DFT results

InNpO4 (Cmmm) by r2SCAN+U → net spin moment 0.00 μ_B/atom